First-principles data

Within scalar-relativistic LDA, the isolated neutral Se–Pb diatomic system (vs. Ecm, classical scattering on the repulsive part of V(r), lowest state found) (remark: not checked against measurements) is found to have a diffusion cross section at 100 eV of 5.08 Å², a diffusion cross section at 300 eV of 3.32 Å², a diffusion cross section at 1000 eV of 1.91 Å² and a diffusion cross section at 3000 eV of 1.04 Å².

In at the Al position in Al7 B1 N8 (Cm) (ordered alloy, Wyckoff position 4b, coordinated by 4 N at an average distance of 1.90 Å) was studied in r2SCAN with HSE06 band edges (remark: a charge may not be stable; the carriers may be the host's own; the host's gap may be too narrow), where its transition level ε(-1/-2) measured from the VBM equals 4.92 eV and its transition level ε(-1/-2) measured down from the CBM equals 0.16 eV.

Within r2SCAN + Landauer transport, S-for-Si substitution at the (011) twin boundary of C54-TiSi2 (areal solute density 3.53 atoms/nm², lattice parameters ordered a < b < c) (remark: this method missed its lab check on pure metals' clean boundaries; the solute hardly binds there; the solute's site lies off the boundary plane; may not be converged) is found to have a RA_doped − RA_clean of 0.555 fΩ m², a specific resistance (resistance × area) of 1.38 fΩ m², a mean electron reflection probability of 45.8 % and a specific Landauer conductance (per unit area) of 0.3314 ×10¹⁵ S/m².

Within RPBE//rev-vdW-DF2, CH3NC(CH3)NC* → CH2NC(CH3)NC* + H* on Ru(0001) (remark: not checked against measurements) is found to have a surface reaction energy ΔE, each adsorbate in its own cell of -0.19 eV.

the transition state for diffusion of O into the Al/Rh-terminated RhAl(110) surface (the most weakly bound atom of an adsorbed layer of 5.3 O atoms/nm² (4 per cell), with the others left on the surface, between its most stable site up to 2.15 Å deep and that 2.15 to 4.3 Å deep) was studied in rev-vdW-DF2, where its vertical position of O above the clean surface's outermost atoms equals -2.31 angstrom, its d_min(O–Al) equals 1.75 angstrom, its d_min(O–Rh) equals 2.09 angstrom, its d(O–O) to the nearest other atom of the adlayer equals 3.92 angstrom and its Bader net atomic charge Q(O) equals -1.42 e.

the asymmetric 105° grain boundary (-1 -7 0)/(0 0 1) in C49 ZrSi2 was studied in LAK + Landauer transport (remark: the same calculation in r2SCAN missed its lab check on pure metals' clean boundaries; may not be converged), where its specific resistance (resistance × area) equals 4.27 fΩ m², its mean electron reflection probability for incidence from the (-1 -7 0) grain equals 47.6 %, its mean electron reflection probability for incidence from the (0 0 1) grain equals 64.7 % and its specific Landauer conductance (per unit area) equals 0.1314 ×10¹⁵ S/m².

Within rev-vdW-DF2//r2SCAN+rVV10, OH adsorbed on bare α-quartz SiO2(0001), closed by siloxane bridges (coverage 0.70 per nm², intact) (remark: not checked against measurements; a bond of the surface opens) is found to have an adsorption energy E_ads (negative = exothermic) of -1.14 eV.

Within r2SCAN+rVV10, the reaction Mg-O + H2O → Mg-OH + H-O of one molecule with one Mg-O bond in CaMgSi2O6 with an amorphous structure (at one 2.1 Å bond picked for a low transition state, with the attacked Mg bonded to 4 O, and the leaving O to 1 Si, 1 Mg and 2 Ca at angles of 92°, 97° and 110° to the bond, before the molecule comes) (remark: a learned potential made the glass) is found to have a net Bader charge of the magnesium atom under attack of 1.69 e and a Bader charge on the leaving O atom of -1.61 e.